hybrid DFT (HSE06) predicts that rhombohedral ordered K$_{0.5}$Na$_{0.5}$SrCl$_{3}$ (R3, no. 146) (-1.6% biaxial strain in the (10-10) plane) has a CBM effective mass of 0.44 m₀.

DFT (LDA) predicts that monoclinic CuNCO (Cm, no. 8) has a CBM effective mass of 1.70 m₀.